Calculated properties

## Sr5Ag6Te2 in R-3m
PBE results
volumetric mass density: 5.57 g/cc
signed distance to the hull of all other phases (positive above): 29 meV/atom
cohesive energy: 2.88 eV atom⁻¹
DOS at the Fermi level: 0.31 per eV per atom

## orthorhombic RuSi2 in Cmce
r2SCAN, of the electrons alone, at long wavelengths results
refr. index: 4.231
birefringence Δn: 0.131